First-principles data

orthorhombic Nb2Co2GeSi [Pmc2_1], at 12 GPa
functional: r²SCAN
lattice parameter along the a axis: 3.618 Å
b-axis lattice constant: 6.954 Å
lattice parameter c: 6.161 Å
crystal density: 8.666 g/cm3
average nearest-neighbor distance: 2.369 Å
d_min(Nb–first shell): 2.586 Å

monoclinic Y2C3N6 [C2/m], -1% uniaxial strain along [010]
functional: r²SCAN
remark: doubtful
hole effective mass (harmonic mean over directions): 1.545 m_e